Task: estimate the HSE06 hybrid DFT result for ordered Ta0.5Nb0.5P (Pc) (remark: doubtful: it includes the strain energy of another functional's geometry).
Answer: ΔE_mix vs. I41md NbP and I41md TaP -0.865 meV per atom